Q³ α-cristobalite SiO2(101) surface (4.9 SiOH nm⁻²), band of the antisymmetric C-H stretch of CH3 bonded to Si (6 modes per cell) at the reacting site before the step O-SiMe3* + AlMe2(OiPr) → O-AlMe(OiPr)* + SiMe4 (earlier: SiMe3(NMe2) binds at O-H and loses NMe2 as HNMe2), A_cell = 1.6 nm²; DFT (PBEsol); mean bond distance of the stretching bonds: 1.104 Å